Simulation summary

At the DFT (PBEsol) level, BaNiO₂ (Cmcm) (under +3.6% shear between [001] and [010]) shows a lowest zone-centre optic mode frequency (negative when imaginary) of 24.43 cm-1.
According to DFT (PBEsol), Cu₄As (I4/m) (uniaxial [110] strain of +2.4%) has a lowest zone-centre optic mode frequency (negative when imaginary) of 115.1 cm-1.
At the PET-MAD-S 1.6 (machine-learned potential) level, Li₂HgSiSe₂Te₂ (Fmm2) shows a lowest zone-centre optic mode frequency (negative when imaginary) of 28.11 cm-1.
According to DFT (PBEsol), Ba2CaB2Se4O2 (P-1) has a lowest zone-centre optic mode frequency (negative when imaginary) of 37.89 cm-1, a mean high-frequency relative permittivity of 4.998 and a n_avg (long-wavelength limit, mean over directions) of 2.236.
According to DFT (PBEsol), Cs₂KZrOH₅ (I4mm) (+1% strain along [100], no Poisson relaxation) has a lowest zone-centre optic mode frequency (negative when imaginary) of -103.3 cm-1, a mean high-frequency relative permittivity of 3.317 and a n_avg (long-wavelength limit, mean over directions) of 1.821.
According to PET-OMAD-S (machine-learned potential), AuZnIn2 (P63/mmc) has a lowest zone-centre optic mode frequency (negative when imaginary) of -51.70 cm-1.
According to DFT (PBEsol), CdZn₂S₃ (I-4m2) (+1.5% equibiaxial strain in (001)) has a lowest zone-centre optic mode frequency (negative when imaginary) of 61.50 cm-1, an isotropic average of the lattice thermal conductivity tensor at room temperature of 12.82 W m-1 K-1, an in-plane (⊥ c) lattice thermal conductivity at room temperature of 14.11 W m-1 K-1 and a direction-averaged lattice contribution to the thermal conductivity at room temperature with every element isotopically pure of 13.69 W m-1 K-1.
According to r2SCAN meta-GGA, CsRbSn₂O₃ (R-3m) (pressurized to 1.5 GPa) has a lowest zone-centre optic mode frequency (negative when imaginary) of 58.52 cm-1.